r²SCAN run on Sr2Pt2Sn (space group C2/c) finished: ρ = 9.06 g cm⁻³, energy above the convex hull of competing phases = -34 meV per atom, atomization energy per atom = 4.60 eV atom⁻¹, Fermi-level density of states = 0.52 per eV per atom
r2SCAN+rVV10 run on Ag2FeIO6 (space group R-3) finished: ρ = 7.22 g cm⁻³, energy above the convex hull of competing phases = 81 meV per atom, atomization energy per atom = 3.58 eV atom⁻¹